With DFT-r2SCAN, we obtain for the Ru(0001)/β-Si3N4(0001) CSL heterointerface containing Mg (lowest-energy site, one solute atom per 1.58 nm², 25:3 surface unit cell match, twist angle 30°, Si3N4 strain 2.6% and 2.6%) (remark: an idealized interface, with no sites tried inside the Si3N4) a d_min(Mg-N) at the Mg solute of 2.21 angstrom, a d_min(Mg-Ru) at the Mg solute of 2.80 angstrom, a d_min(Mg-Si) at the Mg solute of 2.82 angstrom, a QTAIM charge of the Mg solute of 1.72 e and a magnesium solute atomic volume from Voronoi analysis of 14.3 Å³.